r²SCAN+D3(BJ) predicts that arsenic(III) oxide (As₂O₃) [R3m] (-1% uniaxial strain parallel to [1-100]) (remark: doubtful) has an electron effective mass m* of 1.25 m_e.
TPSS predicts that Cs₂RbKCd₄P₄ [C2/m] (under biaxial strain of +2% in the (010) plane) has a calculated lowest direct band-gap energy E_dir of 0.195 eV.
r²SCAN+rVV10 predicts that Ca4Ni4Al [C2/m] (remark: doubtful) has a density of states within about 0.2 eV of the Fermi energy of 0.484 states/eV per atom.
GGA-PBEsol gives B8 magnesium telluride a calculated VBM–CBM gap of 0.8 eV. In the lab, MgTe (phase not stated) shows a band gap of 3.49 eV.
GGA-PBEsol gives CdGePAs [Pc] a volume per atom of 24 Å^3/atom.
r²SCAN+rVV10 gives V2MoSe6 [P-6m2] (+1% uniaxial strain along [11-20]) a length of lattice vector a of 3.327 angstrom, a c lattice constant of 19.95 angstrom, a crystallographic density D_x of 5.794 g/cm3, an average distance from each atom to its closest neighbor of 2.502 angstrom, a distance from selenium to the closest atom in its first coordination shell of 2.488 angstrom and a maximum first-shell bond length around selenium of 2.540 angstrom.
GGA-PBEsol gives CuGe2P3 [Imm2] a Debye temperature from elastic wave velocities of 426.0 K. As measured, CuGe2P3 (phase not stated) has a Debye temperature of 429 K (from elastic constants).
GGA-PBEsol predicts that LaAlB₂O₆ [R-3] has a formation energy per atom of -3.0 eV atom⁻¹.